r2SCAN on HSE06 geometries gives iridium on the zirconium site (Ir<sub>Zr</sub>) in m-zirconium(IV) oxide (charge +2, spin 3/2, about C1 symmetry, nucleus: O with 1 Ir at 1.94 Å and 3 Zr at 2.29 to 2.67 Å, 1.94 Å from the atom with the most spin) (remark: in a test radical the isotropic part was over 25% off the all-electron value) a Fermi contact hyperfine coupling a<sub>iso</sub> of ¹⁷O of -10.7 MHz and an A<sub>dip</sub>(¹⁷O) (A∥ = A<sub>iso</sub> + 2A_dip) of 6.54 MHz.
r2SCAN on HSE06 geometries gives the carbon–zinc complex (C<sub>Al</sub>–Zn<sub>Al</sub>) in corundum (aluminum(III) oxide) (charge -1, spin 1/2, about C1 symmetry, nucleus: O with 1 C at 1.40 Å and 3 Al at 1.97 to 2.12 Å, 1.4 Å from the atom with the most spin) (remark: in a test radical the isotropic part was over 25% off the all-electron value) a Fermi contact hyperfine coupling a<sub>iso</sub> of ¹⁷O of -23.6 MHz and an A<sub>dip</sub>(¹⁷O) (A∥ = A<sub>iso</sub> + 2A_dip) of -12.5 MHz.
r2SCAN on HSE06 geometries predicts that zinc on the tin site (Zn<sub>Sn</sub>) in rutile tin(IV) oxide (charge +1, spin 3/2, about Cs symmetry, nucleus: O with 2 Sn at 2.18 to 2.19 Å and 1 Zn at 2.28 Å, 2.88 Å from the atom with the most spin) (remark: a lower, rearranged state exists; in a test radical the isotropic part was over 25% off the all-electron value) has a Fermi contact hyperfine coupling a<sub>iso</sub> of ¹⁷O of -32.4 MHz and an A<sub>dip</sub>(¹⁷O) (A∥ = A<sub>iso</sub> + 2A_dip) of -38.3 MHz.
PBEsol on HSE06 geometries gives the beryllium–zirconium complex (Be<sub>Ga</sub>–Zr<sub>Ga</sub>) in β-gallium sesquioxide (charge +1, spin 1/2, on the Ga site with 4 O at a mean 1.84 Å and the Ga site with 6 O at a mean 2.00 Å, about C1 symmetry, nucleus: O with 1 Be at 1.61 Å and 2 Ga at 1.83 to 1.95 Å, 2.67 Å from the atom with the most spin) a Fermi contact hyperfine coupling a<sub>iso</sub> of ¹⁷O of -3.10 MHz, an A<sub>dip</sub>(¹⁷O) (A∥ = A<sub>iso</sub> + 2A_dip) of -10.1 MHz, a nuclear quadrupole coupling constant of ¹⁷O of 4.64 MHz and an integrated spin magnetization in the atom's Voronoi volume of 0.064 electrons.
DD-PBE0 on HSE06 geometries gives interstitial rhodium (Rh<sub>i</sub>) in monoclinic hafnium(IV) oxide (P2<sub>1</sub>/c, no. 14) (charge +2, spin 1/2, about Ci symmetry, nucleus: O with 1 Rh at 2.00 Å and 3 Hf at 2.13 to 2.21 Å, 2.0 Å from the atom with the most spin, mean of 2 alike) a Fermi contact hyperfine coupling a<sub>iso</sub> of ¹⁷O of -3.24 MHz, an A<sub>dip</sub>(¹⁷O) (A∥ = A<sub>iso</sub> + 2A_dip) of -3.24 MHz, a nuclear quadrupole coupling constant of ¹⁷O of -4.59 MHz and an integrated spin magnetization in the atom's Voronoi volume of 0.011 electrons.
DD-PBE0 on HSE06 geometries gives technetium on the titanium site (Tc<sub>Ti</sub>) in rutile titanium(IV) oxide (P4<sub>2</sub>/mnm, no. 136) (charge +1, spin 1, about C2 symmetry, nucleus: O with 2 Ti at 1.94 Å and 1 Tc at 2.04 Å, 2.04 Å from the atom with the most spin) a Fermi contact hyperfine coupling a<sub>iso</sub> of ¹⁷O of 1.15 MHz, an A<sub>dip</sub>(¹⁷O) (A∥ = A<sub>iso</sub> + 2A_dip) of -1.75 MHz, a nuclear quadrupole coupling constant of ¹⁷O of -2.58 MHz and an integrated spin magnetization in the atom's Voronoi volume of 0.025 electrons.
DD-PBE0 on HSE06 geometries gives the silicon–silicon complex (Si<sub>Hf</sub>–Si<sub>Hf</sub>) in hafnon (hafnium(IV) silicate) (charge +2, spin 1, about C1 symmetry, nucleus: O with 1 Si at 1.63 Å and 2 Hf at 2.12 to 2.33 Å, 4.45 Å from the atom with the most spin) a Fermi contact hyperfine coupling a<sub>iso</sub> of ¹⁷O of -5.73 MHz, an A<sub>dip</sub>(¹⁷O) (A∥ = A<sub>iso</sub> + 2A_dip) of -4.97 MHz, a nuclear quadrupole coupling constant of ¹⁷O of -2.62 MHz and an integrated spin magnetization in the atom's Voronoi volume of 0.054 electrons.
PBEsol on HSE06 geometries gives Zr on Y's site next to interstitial O in cubic Y2O3 (Ia-3) (charge 0, spin 1/2, on the Y site with 6 O at a mean 2.28 Å, about C1 symmetry, nucleus: O with 4 Y at 2.23 to 2.32 Å, 2.82 Å from the atom with the most spin) (remark: this charge is never the stable one) a Fermi contact hyperfine coupling a<sub>iso</sub> of ¹⁷O of -4.24 MHz, an A<sub>dip</sub>(¹⁷O) (A∥ = A<sub>iso</sub> + 2A_dip) of -6.44 MHz, a nuclear quadrupole coupling constant of ¹⁷O of -0.69 MHz and an integrated spin magnetization in the atom's Voronoi volume of 0.040 electrons.